First-principles data

Q: What does DD-r2SCAN give for an Os-for-Al substitution in α-Al2O3 (net spin 1 μB at charge -4 and 2 μB at charge -5, in a metastable form at charge -4) (remark: one charge is never the lowest (negative U); the same atoms are lower as another defect; an unsure charge correction; such values missed their lab check)?
A: The relaxation energy (charge -4, from the geometry of charge -5) is 1.76 eV, the Huang Rhys factor (charge -4, from the geometry of charge -5) is 52, the effective phonon energy (charge -4, along the -4/-5 configuration coordinate) is 28 meV, the relaxation energy (charge -5, from the geometry of charge -4) is 2.16 eV, the Huang Rhys factor (charge -5, from the geometry of charge -4) is 66 and the effective phonon energy (charge -5, along the -4/-5 configuration coordinate) is 28 meV.

Task: estimate the r2SCAN+rVV10 on r2SCAN geometries result for the recoil ejection of CuCl from the surface of initially bare Cu(110), then modified (added Cl: 1.4 per nm²) (kick along the outward normal to the group CuCl as a whole with ligands that it shared with its neighbours, which has 7 Cu-Cu and 1 Cl-Cu bonds to the surface and whose Cu lies 1.83 Å below the highest atom, 0.72 nm² cell at 0 K) (remark: the same calculation in r2SCAN missed its lab check on differences between elements' cohesive energies).
Answer: frozen-atom removal energy (to take neutral CuCl far away with every atom frozen) 4.71 eV